DFT results

amorphous InGaZnO4 (cooled at 3 K/ps), 24 In atoms, defect-free, quenched sample 2 by LAK on r²SCAN geometries (remark: such values missed their lab check, which had only other elements; a learned potential made the glass) → average absolute nuclear quadrupole coupling constant C_Q of ¹¹⁵In across all sites 211 MHz, average magnitude of C_Q(¹¹⁵In) for the 10 In atoms bonded to 5 O 206 MHz, average magnitude of C_Q(¹¹⁵In) for the 11 In atoms bonded to 6 O 196 MHz